Compound & Space group & System & Theory & V/N [Å3/atom] \\
\hline
Si$_5$C$_3$ & Pm & at 3 GPa & r²SCAN & 11.4 \\